First-principles data

α-quartz SiO$_{2}$(0001) with 9.7 geminal silanols per nm², band of the Si-O stretch of OH bonded to Hf and Si (one mode per cell) at the reacting site after the step O-H* + HfCl4 → O-HfCl3* + HCl, 1.4 nm² surface cell
functional: PBEsol
remark: the product may have lower forms
mean length of the stretching bonds: 1.682 Å